{"formula": "Hf3Fe2Si3", "sg": "Cmcm", "case": "(010) surface", "xc": "r²SCAN", "E_ads(H) from r2SCAN [eV]": -0.55, "E_ads(N) from r2SCAN [eV]": -1.66, "E_ads(H) − E_ads(N) (r2SCAN) [eV]": 1.11}
{"formula": "orthorhombic NbSi", "sg": "Cmcm", "case": "(111) surface plane", "xc": "r²SCAN", "E_ads(H) from r2SCAN [eV]": 0.00, "E_ads(N) from r2SCAN [eV]": -0.78, "E_ads(H) − E_ads(N) (r2SCAN) [eV]": 0.786}
{"formula": "Ta3SiC", "sg": "Cmcm", "case": "(130) surface", "xc": "r²SCAN", "E_ads(H) from r2SCAN [eV]": -0.90, "NH₂ adsorption energy (r2SCAN) [eV]": -1.00, "atomic hydrogen adsorption energy minus NH₂ adsorption energy from the r²SCAN meta-GGA [eV]": 0.09}
{"formula": "AlB2-type TiB2", "sg": "P6/mmm", "case": "(10-11) surface", "xc": "r²SCAN", "E_ads(H) from r2SCAN [eV]": -0.98, "OH adsorption energy (r2SCAN) [eV]": -1.704, "atomic hydrogen adsorption energy minus OH adsorption energy from the r²SCAN meta-GGA [eV]": 0.72}
{"formula": "YThPd2", "sg": "Amm2", "case": "(102) surface, slab: large", "xc": "r²SCAN", "E_ads(H) from r2SCAN [eV]": -1.149}
{"formula": "orthorhombic Ir₂Pd", "sg": "Immm", "case": "(110) surface plane", "xc": "r²SCAN", "E_ads(H) from r2SCAN [eV]": -0.58, "E_ads(O) from r2SCAN [eV]": 0.68, "E_ads(H) − E_ads(O) (r2SCAN) [eV]": -1.26}
{"formula": "rock-salt ScS", "sg": "Fm-3m", "case": "(100) surface", "xc": "r²SCAN", "E_ads(H) from r2SCAN [eV]": 0.03}
{"formula": "cubic Laves phase CaNi₂", "case": "(111) surface plane", "xc": "r²SCAN", "E_ads(H) from r2SCAN [eV]": -0.93}